PBEsol ΔSCF on r2SCAN+rVV10 geometries predicts that a surface W atom (bonded to 2 O and 10 W, and to F of the adsorbate; 1.2 Å below the adsorbate-free surface's top heavy atom) beside reacted MoF6 (split into F5Mo (on O and W) and F (on W)) on p(2×1)-O/W(110) (0.5 ML, threefold hollow) (surface concentration Γ = 0.88 nm⁻²) (remark: its lab check passed, but had no case like this; other products may be lower) has a core-level W 4f7/2 binding energy (from the Fermi level, calibrated to one measured line) of 31.79 eV and a core-level W 4f7/2 binding-energy shift (relative to the substrate's own line) of 0.40 eV.
RPBE ΔSCF on r2SCAN+rVV10 geometries predicts that a W atom (in Cl3OW; bonded to O and 3 Cl, and to O and Ir of the surface) of reacted WOCl4 (split into Cl3OW (on Ir and O) and Cl (on Ir)) on Ir(111), with a quarter layer of O in fcc hollows (2×2) (coverage 0.98 per nm²) (remark: its lab check passed, but had no case like this; its calibration, in a metal, may not carry over; other products may be lower; less sure for a transition metal in a compound) has a core-level W 4f7/2 binding energy (from the Fermi level, calibrated to one measured line) of 33.40 eV.
PBEsol ΔSCF on r2SCAN+rVV10 geometries predicts that a W atom (in F5W; bonded to 5 F, and to O of the surface) of the adsorbed product of the step O-H* + WF6 → O-WF5* + HF on hydroxylated α-quartz SiO<sub>2</sub>(10-10) with 7.6 vicinal silanol groups per nm² (surface concentration Γ = 0.76 nm⁻²) (remark: its lab check passed, but had no case like this; its calibration, in a metal, may not carry over; the product may have lower forms; less sure, as electrons probably drifted into a level that the hole pulls down; functionals disagree widely; less sure for a transition metal in a compound) has a core-level W 4f7/2 binding energy (from the vacuum level of the adsorbate-free surface, calibrated to one measured line) of 43.32 eV.